At the r²SCAN level, monoclinic Fe$_2$Pd$_2$Ni$_3$ [C2/m, no. 12] shows a calculated VBM–CBM gap of 0.00 eV.
At the HSE06 level, Ir8Si [I4/mmm] (on the lattice of Ni8Si) shows a calculated VBM–CBM gap of 0.00 eV.
At the GW (G0W0 from HSE06) level, orthorhombic ordered Hf$_{0.75}$Zr$_{0.25}$O$_2$ [Amm2, no. 38] (+2% biaxial strain in the (001) plane) shows a calculated VBM–CBM gap of 6.19 eV.
According to LDA, antifluorite Mg$_2$Ge [Fm$\bar{3}$m, no. 225] (remark: doubtful: the gap is so narrow that the bands may be crossed or inverted) has a calculated VBM–CBM gap of 0.09 eV. As measured, Mg2Ge (Fm-3m) has a band gap of 0.54 eV (antifluorite, 298 K).